First-principles data

r2SCAN gives a lanthanum indate(01-12) slab [R-3, no. 148] an ionization potential of 4.7 eV. r2SCAN gives a calcium oxide(100) slab an ionization potential of 4.2 eV.